At the HSEsol level, a (010) film of Cr2B (about 7 Å thick) shows a DOS within ~0.2 eV of E_F of 0.615 states/eV per atom. At the PBEsol level, Ti2CuNiAl10 [Pm] shows a DOS within ~0.4 eV of E_F of 0.592 states/eV per atom and a mixing energy relative to TiCuAl5 and TiNiAl5 in the R3m structure of 1.964 meV atom⁻¹. At the DD-RSH-CAM level, Bi on the Al site in gahnite (Al2O4Zn) (1 in 8) shows a computed widest band gap in the vicinity of the Fermi level of 4.943 eV and a computed HOMO-LUMO energy gap ΔE_HL of 4.943 eV. At the HSE06 level, a (1 1 0)-oriented surface of monoclinic Nb2 Ta9 [C2/m, no. 12] (thickness t = 8.9 Å) shows a computed electronic band gap of 0.0 eV. At the vdW-DF3-opt2 level, triclinic Ag1 F12 P2 [P-1, no. 2] (remark: doubtful: it includes the strain energy of another functional's geometry) shows an E_form of -2.3 eV/atom. According to HSE06, Vac_Ru^× (site 2 of 5) in monoclinic Cr1 Ru5 [Cm, no. 8] (36 atoms per supercell) has a DOS within ~0.4 eV of E_F of 0.703 states/eV per atom. At the vdW-DF level, a (11-20)-oriented surface of hexagonal Ca1 P1 Pt1 [P-6m2, no. 187] (thickness t = 10.0 Å) shows a work function of 3.7 eV. According to PBEsol, Vac_Mg^× in tetragonal Mg1 Ti1 Zn6 [P4/mmm, no. 123] (32 atoms per supercell) has a DOS within ~0.4 eV of E_F of 0.589 states/eV per atom. According to PBEsol, La substituting for Y in Y2Pd4InGe3 [C222] (1 in 6) has a DOS within ~0.4 eV of E_F of 0.570 states/eV per atom. At the HLE17 level, a (0 0 1)-oriented surface of tetragonal Hf2 O6 Ti1 [P42/mnm, no. 136] (thickness t = 4.7 Å) shows a computed lowest direct band-gap energy E_dir of 2.483 eV. At the PBEsol level, a (1 1 0)-oriented surface of monoclinic strontium diphosphate [C2/m, no. 12] (thickness t = 17.0 Å) shows an ionization energy of 5.5 eV. According to r2SCAN+SOC, a (0 0 1)-oriented surface of monoclinic Ag4 Ba3 Sn2 [C2/m, no. 12] (thickness t = 9.3 Å) (remark: doubtful: it includes the strain energy of another functional's geometry) has a surface formation energy of 0.5 J/m^2. At the PBEsol level, monoclinic Al3 La2 Mg1 Pt2 [Cm, no. 8] (remark: without LO-TO splitting) shows a highest-frequency Γ mode without LO–TO splitting of 317 cm^-1. At the HISS level, a (10-10)-oriented surface of rhombohedral Al1 Cu2 Ir1 Sc4 [R-3m, no. 166] (thickness t = 5.3 Å) shows a work function of 3.4 eV. At the r²SCAN level, Vac_Sn^× (site 3 of 3) in monoclinic ordered Sn0.1875Ge0.4375Si0.375 [Cm, no. 8] (32 atoms per supercell) shows a DOS within ~0.4 eV of E_F of 0.131 states/eV per atom. According to evGW@r2SCAN, MgHgSeTe [Pmm2] has a computed widest band gap in the vicinity of the Fermi level of 1.253 eV and a computed HOMO-LUMO energy gap ΔE_HL of 1.253 eV. According to HSE06, monoclinic Cu2 La2 O5 [Cm, no. 8] has a DOS within ~0.4 eV of E_F of 0.040 states/eV per atom, a spin polarization around the Fermi energy of -27.03 % and a largest single-site spin moment (m_max) of 0.753 μ_B. At the PBEsol level, the (010) surface of RhGeO4 [Cmmm] (12.6 Å film) shows a work function of 6.7 eV. According to SOGGA11, a neutral Fe vacancy (next to 3 Fe, 1 Mn and 8 Ni) in Mn2Fe3Ni5 [P2/m] (30-atom cell) (remark: doubtful: the cells may be in different spin or electronic states, so their differences needn't come from the stated change) has a DOS within ~0.4 eV of E_F of 1.186 states/eV per atom. According to TM, Si_B (site 2 of 2) in monoclinic B3 Ca4 Lu1 O10 [Cm, no. 8] (1 in every 6 substituted) has a net spin magnetization integrated over the cell of 1 μ_B and a largest single-site spin moment (m_max) of 0.189 μ_B. At the HSE06 level, Sc_Hf in tetragonal Al1 Hf1 Pt1 Rh1 [I-4m2, no. 119] (1 in every 8 substituted) shows a DOS within ~0.4 eV of E_F of 0.205 states/eV per atom. At the PBEsol level, triclinic Au2 S3 Se1 Sn1 Sr1 [P1, no. 1] shows an E_form of -0.7 eV/atom. At the r²SCAN level, Bi6O8ICl [I4/mmm] shows a direction-averaged hole mass m_h (harmonic mean) of 4.588 mₑ and a mixing energy relative to Bi3O4I and Bi3O4Cl in the P4/mmm structure of 6.942 meV atom⁻¹. At the r2SCAN+SOC level, Ge_P in orthorhombic As1 In4 N1 P2 [Pmm2, no. 25] (1 in every 8 substituted) shows a DOS within ~0.4 eV of E_F of 0.167 states/eV per atom. At the BLYP level, monoclinic Mg1 Sn2 [C2/m, no. 12] shows a computed electronic band gap of 0.0 eV. According to PET-OMat-S (machine-learned potential), a (10-10)-oriented surface of hexagonal Fe1 Hf2 Mn3 [P63/mmc, no. 194] (thickness t = 12.5 Å) has a surface formation energy of 2.3 J/m^2. According to optB88-vdW, Hf2AlSi2 [Immm] has a DOS within ~0.4 eV of E_F of 0.412 states/eV per atom. At the HSE12s level, the (100) surface of α-Sr2VO4 [I4/mmm] (7.6 Å film) shows a largest single-site spin moment (m_max) of 0.883 μ_B. At the r²SCAN level, Vac_Ti^× (site 3 of 3) in rhombohedral N5 Nb1 Ti3 Zr1 [R3m, no. 160] (40 atoms per supercell) shows an average displacement of first-nearest-neighbor atoms away from the defect site of 0.081 Å. At the HSE06 level, monoclinic Co1 P2 Ru1 [P21/m, no. 11] shows a DOS within ~0.4 eV of E_F of 0.181 states/eV per atom. According to SevenNet-0+D3(BJ) (machine-learned potential), rhombohedral Au1 Ba2 F1 O2 [R-3m, no. 166] has an average volume per atom of 23 Å³ per atom. At the r²SCAN level, Ni_i^× in trigonal Ag1 Ni2 Te3 [P-3m1, no. 164] (36 atoms per supercell) shows a DOS within ~0.4 eV of E_F of 0.358 states/eV per atom.